formula & space group & functional & remark & energy of mixing from SnPt2SSe5 and SnPt2STe5 in the Cm structure [meV/atom] \\
\hline
SnPt2STe3Se2 & #8 & optB88-vdW & doubtful: it includes the strain energy of another functional's geometry & 22.02 \\